Computed values

Q: What does HSE06 give for orthorhombic Pb2NpS4 (space group #55)?
A: The theoretical band-gap energy is 1.5 eV.

Task: estimate the r2SCAN result for sodalite-type Na4Ga3Ge3O12Cl.
Answer: electron occupation of the 4p subshell per germanium atom 1.0, occupied Ge 4p band center relative to the valence band maximum -3.21 eV, electron occupation of the 2p subshell per oxygen atom 5.1, occupied O 2p band center relative to the valence band maximum -1.52 eV, electron occupation of the 3p subshell per chlorine atom 5.8 and occupied Cl 3p band center relative to the valence band maximum -0.36 eV

Task: estimate the r2SCAN result for tetragonal Sr2Ag3GaGe4 (space group #115).
Answer: theoretical band-gap energy 0.0 eV

Q: What does r2SCAN give for tetragonal La2Ni4SnAs3 (space group #115)?
A: The As 4p projected DOS at the Fermi level (states/eV per As atom) is 0.34.